Relaxed structures from a DFT study of interstitial H in amorphous In-Ge oxide (In:Ge = 5:1)

They can include metastable forms and reference structures, such as a clean host or a free molecule. Learned potentials proposed many of the starting structures, and made any amorphous part.

A periodic cell (Ge10HIn50O95, charge -1), relaxed in HSE06:
156
Lattice="12.6185 0 0 0 12.6185 0 0 0 12.6185" pbc="T T T"
O 11.03 2.768 0.055
O 11.235 9.577 0.172
O 2.965 11.982 0.224
H 7.569 0.386 0.325
O 4.811 1.198 0.27
In 4.712 8.277 0.275
O 8.669 4.762 0.451
In 8.011 6.891 0.776
O 6.78 8.554 0.85
In 7.522 10.533 0.876
O 0.384 12.276 1.031
In 11.19 7.726 1.128
In 12.429 1.746 1.242
In 5.069 5.095 1.159
O 3.648 6.685 1.272
O 5.777 11.64 1.339
In 11.205 11.269 1.351
O 11.22 5.527 1.486
In 6.42 1.183 1.707
O 2.047 1.844 1.747
O 8.55 2.045 1.953
O 6.045 3.37 2.009
O 1.412 5.412 2.008
O 9.186 11.141 2.044
O 4.502 9.102 2.224
In 2.186 12.32 2.231
O 6.87 6.044 2.332
In 8.009 4.069 2.408
O 9.44 7.763 2.428
O 0.128 7.778 2.49
O 1.839 10.217 2.582
Ge 12.423 5.087 2.657
O 12.598 3.305 2.857
O 3.769 4.239 2.862
O 11.362 0.759 2.982
O 11.66 10.177 3.139
In 6.13 7.951 3.175
O 7.183 9.736 3.215
In 9.299 0.505 3.343
O 4.978 1.429 3.365
In 2.028 3.084 3.442
In 2.892 6.287 3.39
Ge 0.628 9.158 3.369
O 7.224 0.17 3.543
Ge 3.415 9.65 3.483
Ge 4.971 3.157 3.625
In 9.228 9.659 3.573
O 3.707 11.518 3.561
O 2.336 8.248 3.946
In 5.87 11.212 3.887
O 9.078 4.711 3.996
O 4.836 6.613 4.045
O 11.76 5.776 4.106
O 1.702 0.851 4.167
In 9.735 6.617 4.31
O 6.272 3.771 4.624
O 4.781 9.485 4.733
In 12.346 1.324 4.776
O 1.68 4.883 4.822
O 9.557 11.452 4.807
O 8.942 1.948 4.865
O 3.543 2.719 4.934
O 7.53 7.202 5.053
O 10.05 8.502 5.137
O 0.623 9.728 5.064
In 11.494 10.766 5.226
In 3.552 0.534 5.289
In 6.985 1.414 5.27
In 5.987 5.698 5.497
In 9.706 3.673 5.701
O 5.393 12.229 5.662
O 11.735 3.003 5.832
In 12.567 5.582 6.023
O 7.466 9.923 6.123
O 12.075 12.489 6.159
O 4.097 5.521 6.439
O 10.271 5.744 6.362
In 2.745 3.92 6.477
Ge 7.569 8.239 6.502
O 5.582 2.019 6.63
O 0.018 7.549 6.705
O 2.987 10.664 6.764
O 1.399 2.325 6.874
In 1.381 9.107 6.896
In 4.792 9.619 6.856
In 8.875 11.216 6.883
O 7.834 0.382 6.999
O 3.174 8.112 7.101
O 5.98 7.877 7.204
In 10.719 8.068 7.216
O 10.79 10.231 7.167
O 6.737 5.205 7.365
O 3.483 0.325 7.644
Ge 12.451 2.758 7.638
O 9.04 3.401 7.693
Ge 3.326 6.501 7.672
In 5.76 0.179 7.75
O 12.102 4.521 7.842
O 1.797 5.631 7.757
O 8.713 7.912 7.775
In 5.912 3.439 8.054
O 0.861 10.78 8.132
O 11.242 1.575 8.185
In 11.737 12.02 8.238
O 3.712 3.492 8.307
O 5.809 10.806 8.336
Ge 2.559 11.394 8.38
In 8.929 1.482 8.574
In 9.973 5.057 8.579
O 9.548 12.022 8.794
In 2.544 1.798 8.92
In 6.354 6.546 8.977
O 6.661 1.656 9.091
O 10.974 6.908 9.072
O 4.2 6.441 9.182
O 0.668 2.647 9.293
O 3.281 9.984 9.357
In 0.3 5.839 9.472
O 1.05 8.041 9.563
O 2.178 12.5 9.746
O 8.35 5.769 9.838
O 5.813 4.442 9.927
O 6.987 8.243 10.062
O 10.405 9.447 10.085
In 9.074 7.83 10.165
In 3.707 4.555 10.286
In 6.264 10.246 10.297
O 11.916 12.334 10.34
O 11.246 4.479 10.352
Ge 2.3 8.992 10.42
O 9.643 1.854 10.485
In 11.744 2.084 10.613
O 3.748 2.313 10.599
O 1.782 5.236 10.773
In 9.922 11.39 10.826
O 5.464 12.24 10.922
In 5.755 1.672 10.975
In 12.109 8.759 11.015
In 7.355 4.627 11.335
O 1.174 10.028 11.311
O 8.003 10.671 11.453
In 1.1 12.132 11.546
O 3.069 7.918 11.571
O 0.915 1.676 11.914
O 7.255 2.682 11.918
O 4.896 10.082 11.916
O 12.589 7.021 12.14
O 9.693 7.088 12.119
In 10.619 4.925 12.234
O 6.19 6.095 12.283
In 9.082 1.671 12.513
In 2.94 2.274 12.538
O 3.625 4.28 12.459
Ge 4.697 11.843 12.501
O 10.266 12.528 12.55
In 1.938 6.264 12.599

A periodic cell (Ge10HIn50O95, charge -1), relaxed in r2SCAN:
156
Lattice="12.6185 0 0 0 12.6185 0 0 0 12.6185" pbc="T T T"
In 1.912 6.179 0.002
O 11.134 2.828 0.08
O 11.322 9.572 0.225
O 4.779 1.25 0.28
O 8.772 4.537 0.339
O 2.996 11.976 0.276
In 4.411 8.462 0.353
H 8.77 9.005 0.488
In 7.888 6.936 0.566
In 7.599 10.328 0.839
O 6.419 8.376 0.91
O 6.073 11.807 1.075
O 0.412 12.254 1.051
In 5.087 5.143 1.156
In 11.178 7.728 1.197
In 12.443 1.724 1.275
O 3.572 6.71 1.296
In 11.215 11.285 1.388
O 11.172 5.527 1.537
In 6.347 1.227 1.758
O 2.012 1.892 1.766
O 8.458 1.889 1.893
O 1.376 5.301 2.039
O 6.048 3.39 2.052
O 9.226 11.232 2.106
O 6.99 5.998 2.23
In 8.051 4.056 2.318
O 4.396 9.236 2.279
In 2.226 12.361 2.276
O 0.301 7.808 2.365
O 9.557 7.778 2.582
Ge 12.365 5.062 2.704
O 1.783 10.338 2.841
O 3.778 4.284 2.853
O 11.388 0.721 3
O 12.526 3.282 2.981
In 6.111 7.916 3.059
O 7.223 9.689 3.131
O 11.615 10.096 3.2
In 9.287 0.445 3.332
In 2.028 3.163 3.441
In 2.851 6.325 3.396
Ge 0.625 9.106 3.446
O 4.996 1.493 3.473
O 7.189 0.128 3.565
Ge 3.398 9.74 3.613
In 9.29 9.668 3.572
O 3.809 11.589 3.597
Ge 4.983 3.247 3.686
O 9.202 4.604 3.888
O 4.845 6.577 3.95
O 11.768 5.935 4.094
O 2.336 8.277 4.056
In 6.009 11.096 4.074
O 1.741 0.887 4.169
In 9.645 6.562 4.325
O 6.288 3.839 4.694
In 12.385 1.416 4.76
O 8.929 1.916 4.82
O 1.646 4.93 4.845
O 4.789 9.444 4.786
O 9.587 11.439 4.84
O 7.497 7.136 4.918
O 3.534 2.809 4.952
O 0.451 9.519 5.18
In 11.566 10.892 5.243
In 3.636 0.601 5.26
In 6.964 1.408 5.26
O 9.623 8.458 5.387
In 5.963 5.787 5.547
In 9.645 3.634 5.691
O 5.408 12.183 5.737
O 11.712 3.065 5.843
In 12.482 5.545 6.001
O 7.399 9.981 6.035
O 12.157 12.58 6.191
O 10.195 5.697 6.346
Ge 7.773 8.279 6.298
O 4.076 5.577 6.417
In 2.723 3.967 6.506
O 5.533 1.988 6.62
O 2.972 10.584 6.748
O 1.381 2.341 6.833
O 12.606 7.447 6.854
In 4.84 9.578 6.898
In 8.863 11.21 6.889
O 7.849 0.383 6.965
O 6.108 7.852 7.05
In 1.39 9.001 6.977
O 10.804 10.261 7.165
O 3.241 8.102 7.319
In 10.714 8.122 7.319
O 6.737 5.192 7.414
O 3.478 0.292 7.624
Ge 12.45 2.782 7.638
O 8.984 3.383 7.685
In 5.776 0.148 7.778
O 12.1 4.555 7.848
Ge 3.421 6.459 7.786
O 8.655 7.921 7.811
O 1.881 5.614 7.879
In 5.949 3.406 8.042
O 0.84 10.739 8.132
O 11.247 1.602 8.209
O 3.746 3.478 8.294
O 5.873 10.761 8.328
Ge 2.539 11.385 8.338
In 11.758 12.036 8.268
In 8.924 1.471 8.582
In 9.954 5.032 8.575
O 9.568 12.041 8.79
In 2.539 1.784 8.879
In 6.552 6.716 8.867
O 6.734 1.582 9.064
O 10.919 6.916 9.129
O 4.431 6.31 9.223
O 0.7 2.701 9.273
O 3.304 10.029 9.375
In 0.316 5.845 9.466
O 1.023 8.076 9.53
O 2.091 12.498 9.695
O 8.318 5.719 9.839
O 5.801 3.918 10.107
O 10.418 9.48 10.122
In 9.131 7.82 10.199
O 7.059 8.303 10.165
In 3.738 4.507 10.312
O 11.293 4.473 10.318
In 6.271 10.322 10.309
Ge 2.285 9.026 10.387
O 11.893 12.364 10.376
O 9.654 2.014 10.473
In 11.785 2.137 10.601
O 3.615 2.292 10.614
O 1.802 5.223 10.766
In 9.905 11.44 10.843
O 5.304 12.331 10.786
In 5.687 1.763 10.893
In 12.119 8.752 11.06
In 7.434 4.389 11.312
O 1.183 10.038 11.334
O 7.929 10.98 11.397
O 3.008 7.902 11.524
In 1.115 12.141 11.559
O 0.908 1.667 11.916
O 4.883 10.165 11.912
O 7.243 2.393 12.084
O 12.532 6.922 12.119
O 9.717 6.998 12.128
In 10.722 4.995 12.209
O 6.269 5.876 12.179
Ge 4.729 11.937 12.442
In 9.219 1.81 12.521
O 3.593 4.316 12.498
In 2.9 2.304 12.559
O 10.243 12.591 12.588

A periodic cell (Ge10HIn50O95, charge -1), relaxed in HSE06:
156
Lattice="12.6185 0 0 0 12.6185 0 0 0 12.6185" pbc="T T T"
In 1.905 6.23 -0.001
O 11.127 2.795 0.073
O 11.322 9.564 0.25
O 4.81 1.252 0.285
O 8.765 4.522 0.332
O 3.013 12.003 0.273
In 4.416 8.482 0.363
In 7.858 6.925 0.528
H 8.792 9.017 0.538
In 7.613 10.333 0.832
O 6.426 8.381 0.893
In 5.083 5.122 1.132
O 6.093 11.809 1.063
O 0.395 12.269 1.055
In 11.172 7.724 1.205
In 12.457 1.74 1.284
O 3.6 6.704 1.268
In 11.205 11.284 1.376
O 11.206 5.527 1.513
In 6.341 1.213 1.79
O 2.033 1.883 1.769
O 8.433 1.871 1.872
O 1.395 5.374 2.036
O 6.053 3.399 2.063
O 9.233 11.237 2.123
O 6.993 6.005 2.204
In 8.051 4.056 2.303
O 4.416 9.223 2.292
In 2.224 12.358 2.267
O 0.268 7.826 2.393
O 9.592 7.783 2.617
Ge 12.395 5.089 2.691
O 1.802 10.341 2.822
O 12.577 3.315 2.933
O 3.777 4.287 2.858
O 11.375 0.777 3.008
In 6.132 7.897 3.039
O 7.224 9.669 3.157
O 11.638 10.137 3.207
In 9.282 0.448 3.334
In 2.039 3.159 3.444
In 2.873 6.342 3.38
Ge 0.632 9.132 3.437
O 5.024 1.518 3.498
O 7.187 0.106 3.579
Ge 3.409 9.747 3.608
In 9.292 9.666 3.57
O 3.811 11.594 3.586
Ge 4.988 3.269 3.693
O 9.178 4.603 3.884
O 4.849 6.603 3.958
O 2.344 8.288 4.024
O 11.761 5.904 4.09
In 6.022 11.073 4.108
O 1.748 0.893 4.171
In 9.644 6.551 4.334
O 6.258 3.88 4.71
In 12.396 1.384 4.769
O 8.899 1.923 4.806
O 4.767 9.473 4.81
O 9.596 11.431 4.84
O 1.642 4.931 4.85
O 7.495 7.125 4.94
O 3.53 2.814 4.951
In 3.649 0.616 5.241
O 0.479 9.539 5.169
In 6.96 1.386 5.269
In 11.564 10.87 5.253
O 9.612 8.452 5.389
In 5.943 5.805 5.564
In 9.664 3.621 5.67
O 5.406 12.204 5.729
O 11.715 3.03 5.832
In 12.484 5.562 5.999
O 7.413 9.98 6.063
O 12.158 12.554 6.184
O 10.209 5.679 6.325
Ge 7.777 8.276 6.299
O 4.055 5.59 6.431
In 2.713 3.975 6.502
O 5.542 1.985 6.62
O 12.6 7.47 6.83
O 2.974 10.573 6.776
O 1.384 2.354 6.851
In 4.819 9.555 6.92
In 8.877 11.215 6.878
O 7.85 0.373 6.971
In 1.389 9.016 6.971
O 6.11 7.858 7.058
O 10.799 10.251 7.167
In 10.709 8.118 7.312
O 6.698 5.182 7.428
O 3.219 8.097 7.353
O 3.471 0.288 7.633
Ge 12.446 2.778 7.632
O 9.028 3.377 7.67
In 5.77 0.142 7.772
O 12.103 4.547 7.835
Ge 3.405 6.454 7.808
O 8.661 7.903 7.8
O 1.867 5.618 7.897
In 5.91 3.401 8.043
O 0.838 10.748 8.124
O 11.257 1.587 8.188
O 3.722 3.481 8.295
O 5.833 10.762 8.341
Ge 2.535 11.39 8.346
In 11.762 12.042 8.267
In 8.924 1.474 8.576
In 9.966 5.024 8.565
O 9.577 12.043 8.778
In 2.528 1.784 8.879
In 6.544 6.708 8.863
O 6.725 1.578 9.047
O 10.911 6.901 9.104
O 4.425 6.297 9.229
O 0.682 2.69 9.275
O 3.271 10.04 9.395
In 0.313 5.834 9.482
O 1.002 8.08 9.571
O 2.074 12.506 9.69
O 8.321 5.699 9.825
O 5.787 3.905 10.102
O 7.068 8.286 10.145
O 10.411 9.459 10.148
In 9.134 7.797 10.185
In 3.733 4.492 10.324
O 11.3 4.494 10.332
In 6.268 10.309 10.307
Ge 2.257 9.044 10.402
O 11.888 12.366 10.374
O 9.675 1.998 10.459
In 11.788 2.117 10.603
O 3.616 2.276 10.61
O 1.817 5.255 10.781
In 9.89 11.427 10.816
O 5.324 12.333 10.798
In 5.692 1.759 10.883
In 12.113 8.768 11.087
In 7.435 4.38 11.287
O 1.161 10.065 11.337
O 7.927 10.94 11.38
O 2.988 7.949 11.556
In 1.108 12.157 11.556
O 0.915 1.667 11.928
O 4.89 10.172 11.914
O 7.274 2.399 12.02
O 9.688 6.988 12.127
O 12.537 6.959 12.136
In 10.698 4.975 12.216
O 6.273 5.848 12.169
Ge 4.746 11.943 12.443
In 9.216 1.784 12.504
O 3.612 4.278 12.492
In 2.92 2.279 12.56
O 10.195 12.55 12.567

A periodic cell (Ge10HIn50O95, charge -1), relaxed in r2SCAN:
156
Lattice="12.6185 0 0 0 12.6185 0 0 0 12.6185" pbc="T T T"
O 11.109 2.947 0.075
O 11.023 9.735 0.1
O 3.017 12.11 0.234
O 4.839 1.288 0.258
In 4.581 8.366 0.294
O 8.701 4.644 0.384
In 7.919 6.785 0.682
O 6.647 8.422 0.897
In 7.477 10.367 1.031
O 0.445 12.276 1.049
In 5.006 5.086 1.14
In 11.174 7.858 1.089
In 12.418 1.783 1.239
O 3.593 6.723 1.249
O 5.989 11.829 1.154
In 11.204 11.402 1.391
O 11.196 5.661 1.48
O 1.968 1.921 1.745
In 6.297 1.225 1.817
O 8.403 1.872 1.842
O 1.373 5.457 2.01
O 9.164 11.186 2.026
O 5.998 3.376 2.06
O 4.454 9.149 2.237
O 6.916 5.967 2.313
O 0.285 7.942 2.253
In 2.262 12.392 2.273
In 7.994 4.008 2.356
O 9.494 7.815 2.476
Ge 12.369 5.157 2.653
O 11.296 0.776 2.814
O 3.718 4.283 2.846
O 1.802 10.377 2.825
O 12.514 3.388 2.902
In 6.121 7.906 3.126
O 11.587 10.161 3.132
O 7.242 9.697 3.174
In 9.24 0.435 3.275
In 2.843 6.353 3.38
Ge 0.581 9.189 3.401
O 4.912 1.499 3.481
In 1.953 3.153 3.483
Ge 3.43 9.729 3.544
O 3.872 11.553 3.525
O 7.149 0.168 3.634
In 9.373 9.667 3.587
Ge 4.923 3.259 3.701
O 9.271 4.561 3.821
O 4.819 6.56 3.973
O 2.314 8.31 4.023
O 11.786 6.038 4.051
O 1.824 0.932 4.157
In 6.032 11.087 4.172
In 9.639 6.551 4.274
O 6.29 3.802 4.677
In 12.393 1.039 4.799
O 4.797 9.403 4.757
O 9.591 11.416 4.751
O 8.969 1.855 4.858
O 1.602 4.938 4.876
O 7.495 7.12 4.885
O 3.518 2.879 4.967
O 0.328 9.512 5.138
In 3.684 0.666 5.272
In 6.973 1.465 5.331
In 11.662 11.146 5.282
O 9.624 8.422 5.38
In 9.815 3.581 5.625
In 5.956 5.77 5.55
O 5.298 12.085 5.816
O 11.782 2.739 5.899
In 12.486 5.661 5.993
O 7.418 9.991 6.041
H 9.928 0.9 6.093
O 10.217 5.622 6.241
Ge 7.785 8.278 6.266
O 4.064 5.582 6.427
In 2.689 3.99 6.54
O 5.435 1.955 6.605
O 2.953 10.604 6.734
O 10.247 0.412 6.877
O 1.499 2.245 6.899
O 12.589 7.521 6.898
In 1.39 9.064 6.892
In 4.832 9.605 6.884
In 8.883 11.301 6.858
O 7.662 0.332 7.015
O 6.099 7.837 6.988
O 10.805 10.342 7.14
O 3.23 8.14 7.305
O 6.751 5.127 7.395
In 10.703 8.237 7.389
O 9.148 3.275 7.626
O 3.488 0.279 7.733
Ge 12.574 2.748 7.665
O 12.071 4.502 7.747
In 5.714 0.11 7.848
Ge 3.403 6.498 7.77
O 8.64 7.85 7.77
O 1.843 5.678 7.853
O 0.759 10.935 7.866
In 5.864 3.388 8.053
O 3.719 3.515 8.325
Ge 2.465 11.437 8.312
O 5.857 10.707 8.383
In 9.948 4.997 8.485
In 11.593 11.906 8.521
In 8.952 1.386 8.587
O 11.774 1.438 8.61
In 6.521 6.692 8.797
In 2.506 1.797 8.924
O 10.904 6.83 9.018
O 6.707 1.626 9.055
O 9.424 11.959 9.088
O 4.412 6.317 9.195
O 0.891 3.095 9.286
In 0.3 5.921 9.428
O 3.236 10.132 9.374
O 1.027 8.241 9.514
O 1.893 12.524 9.67
O 8.321 5.673 9.806
O 10.343 9.32 9.939
O 5.738 3.964 10.116
O 7.008 8.225 10.128
In 9.09 7.719 10.169
In 3.659 4.532 10.322
O 11.326 4.607 10.348
In 6.288 10.238 10.345
O 9.756 2.163 10.393
Ge 2.35 9.046 10.427
O 11.947 11.425 10.538
O 3.622 2.236 10.619
In 11.895 2.5 10.588
O 1.773 5.376 10.8
O 5.468 12.316 10.834
In 5.699 1.801 10.897
In 12.151 9.083 10.979
In 9.842 11.172 11.038
In 7.377 4.451 11.29
O 3.171 7.861 11.426
O 1.398 9.963 11.596
O 7.936 10.573 11.627
In 1.104 12.083 11.592
O 0.826 1.649 11.853
O 4.877 10.164 11.944
O 7.306 2.469 12.001
O 12.514 7.19 12.063
In 10.645 5.071 12.218
O 6.215 5.922 12.235
O 9.64 7.091 12.154
In 9.248 1.843 12.428
Ge 4.749 11.957 12.438
O 10.238 0.028 12.522
In 2.895 2.249 12.55
O 3.582 4.245 12.466
In 1.836 6.399 12.613

A periodic cell (Ge10HIn50O95, charge -1), relaxed in HSE06:
156
Lattice="12.6185 0 0 0 12.6185 0 0 0 12.6185" pbc="T T T"
O 11.082 2.917 0.074
O 11.029 9.713 0.138
O 4.861 1.294 0.245
O 3.024 12.137 0.216
In 4.562 8.414 0.325
O 8.686 4.637 0.387
In 7.894 6.78 0.641
O 6.645 8.428 0.885
In 7.471 10.373 1.036
O 0.415 12.29 1.034
In 5.004 5.082 1.11
In 11.184 7.84 1.107
O 6.002 11.839 1.13
In 12.42 1.798 1.237
O 3.618 6.732 1.236
In 11.183 11.4 1.383
O 11.234 5.649 1.463
O 1.979 1.917 1.721
In 6.297 1.212 1.822
O 8.376 1.857 1.834
O 6.004 3.393 2.043
O 1.396 5.51 2.02
O 9.155 11.172 2.041
In 2.225 12.376 2.231
In 7.989 4.012 2.346
O 6.916 5.985 2.286
O 4.485 9.159 2.271
O 0.226 7.92 2.355
O 9.531 7.803 2.506
Ge 12.399 5.174 2.651
O 1.818 10.351 2.749
O 11.273 0.802 2.799
O 3.728 4.307 2.841
O 12.56 3.405 2.856
In 6.147 7.884 3.105
O 11.606 10.201 3.143
O 7.266 9.659 3.185
In 9.23 0.433 3.279
O 4.931 1.532 3.438
In 2.866 6.388 3.372
Ge 0.596 9.222 3.404
In 1.972 3.162 3.454
O 3.813 11.587 3.522
In 9.405 9.653 3.582
Ge 3.45 9.764 3.552
O 7.147 0.139 3.658
Ge 4.937 3.286 3.681
O 9.232 4.555 3.834
O 4.82 6.606 3.996
O 2.339 8.343 4.013
O 1.795 0.95 4.112
O 11.768 5.963 4.07
In 9.642 6.533 4.283
In 6.173 11.016 4.326
O 6.267 3.854 4.661
In 12.385 1.044 4.781
O 4.781 9.473 4.804
O 9.588 11.401 4.754
O 8.955 1.851 4.861
O 3.526 2.859 4.93
O 1.61 4.924 4.88
O 7.488 7.112 4.909
In 3.701 0.638 5.082
O 0.394 9.602 5.129
In 11.658 11.167 5.279
In 6.979 1.431 5.354
O 9.616 8.408 5.376
In 9.819 3.57 5.622
In 5.938 5.78 5.561
O 5.298 12.172 5.782
O 11.783 2.726 5.893
In 12.507 5.658 6.002
O 7.444 9.998 6.038
H 9.915 0.904 6.1
O 10.218 5.604 6.24
Ge 7.789 8.277 6.265
O 4.041 5.588 6.429
In 2.713 3.962 6.515
O 5.481 1.997 6.607
O 12.584 7.555 6.824
O 2.959 10.608 6.785
O 10.22 0.43 6.892
O 1.508 2.254 6.909
In 1.381 9.097 6.896
In 4.78 9.561 6.943
In 8.914 11.3 6.876
O 7.646 0.286 7.029
O 6.107 7.859 7.003
O 10.822 10.338 7.137
O 3.19 8.123 7.33
O 6.712 5.146 7.411
In 10.708 8.225 7.365
O 9.158 3.269 7.627
Ge 12.58 2.74 7.656
O 12.064 4.484 7.739
In 5.687 0.115 7.838
O 3.52 0.261 7.84
Ge 3.367 6.477 7.778
O 8.656 7.878 7.761
O 1.812 5.668 7.85
O 0.77 10.937 7.892
In 5.86 3.393 8.063
O 3.711 3.522 8.323
O 5.832 10.701 8.385
Ge 2.472 11.446 8.355
In 9.951 4.995 8.461
In 11.608 11.904 8.534
In 8.94 1.375 8.584
O 11.808 1.42 8.592
In 6.496 6.698 8.803
In 2.5 1.799 8.928
O 6.706 1.62 9.046
O 10.921 6.812 8.988
O 9.436 11.943 9.075
O 4.39 6.311 9.191
O 0.88 3.095 9.286
In 0.296 5.875 9.441
O 3.212 10.134 9.409
O 1.006 8.24 9.555
O 1.848 12.54 9.682
O 8.328 5.662 9.793
O 10.337 9.292 9.985
O 5.733 3.956 10.115
O 7.019 8.218 10.111
In 9.095 7.691 10.161
In 3.659 4.518 10.321
In 6.285 10.235 10.342
O 9.787 2.105 10.38
O 11.325 4.604 10.375
Ge 2.319 9.054 10.449
O 11.919 11.421 10.547
O 3.625 2.234 10.615
In 11.892 2.491 10.575
O 1.789 5.394 10.801
O 5.475 12.317 10.834
In 5.706 1.793 10.883
In 12.142 9.082 11.014
In 9.818 11.154 11.018
In 7.383 4.441 11.269
O 3.156 7.899 11.462
O 1.376 9.988 11.603
O 7.921 10.562 11.627
In 1.075 12.096 11.585
O 0.808 1.659 11.855
O 7.339 2.465 11.941
O 4.882 10.178 11.945
O 12.548 7.229 12.111
In 10.62 5.034 12.239
O 6.227 5.892 12.217
O 9.632 7.063 12.153
In 9.245 1.809 12.413
Ge 4.758 11.971 12.43
In 2.908 2.234 12.539
O 3.584 4.231 12.456
O 10.178 12.599 12.521
In 1.851 6.418 12.605
